- tetragonal LiLuH4 (I41/a): DFT-PBEsol formation energy -0.5 eV per atom
- hexagonal CaNi3CuB (P6/mmm): OFR2 formation energy -0.3 eV per atom
- tetragonal Zr8Pt (I4/mmm): DFT-PBEsol formation energy -0.2 eV per atom
- Ta3Cu2 (I4/mmm): DFT-HSE06 (remark: doubtful: it includes the strain energy of another functional's geometry) formation energy 0.0 eV per atom
- monoclinic In2Ga4Te3S3 (Cm): DFT (LDA) (remark: doubtful: it includes the strain energy of another functional's geometry) formation energy -0.4 eV per atom
- rhombohedral Nb2NiAl3 (R-3m): MACE-MPA-0 (machine-learned potential) formation energy -0.5 eV per atom
- trigonal ordered SnCdSe0.5Te1.5 (P3m1): vdW-DF-C09 (remark: doubtful: it includes the strain energy of another functional's geometry) formation energy -0.1 eV per atom
- SrTiNiAs2 (C2): MACE-MPA-0 (machine-learned potential) formation energy -0.8 eV per atom